Computed values

model native oxide of Mo: a-MoO3, 4.1 OH nm⁻², reaction O-H* + HfCl4 → O-HfCl3* + HCl at a full inhibitor layer of (dimethylamino)trimethylsilane (bound by SiMe3(NMe2) + H* → SiC3H9* + C2H7N; 2.7 per nm²), less one molecule per cell,, 10 Pa gas pressure, 1.46 nm² cell by transition-state theory on r2SCAN+rVV10 (remark: not checked against measurements; a surface atom is drawn up, over an unknown barrier; an unconfirmed saddle; one patch of a glass that a learned potential made; with estimated vibrations) -> log₁₀ of the net reaction rate per surface site (s⁻¹) at 150 °C, side reactions ignored 4.0, log₁₀ of the net reaction rate per surface site (s⁻¹) at 250 °C, side reactions ignored 3.9, log₁₀ of the net reaction rate per surface site (s⁻¹) at 350 °C, side reactions ignored 3.6